First-principles data

formula & space group & method & remark & excess enthalpy over a mechanical mixture of Cmc21 Li$_2$SiS$_3$ and Cmc21 Li$_2$SiSe$_3$ [meV/atom] \\
\hline
triclinic ordered Li$_2$SiSe$_{1.5}$S$_{1.5}$ & P1, triclinic & HSE06 hybrid DFT & doubtful: it includes the strain energy of another functional's geometry & 7.126 \\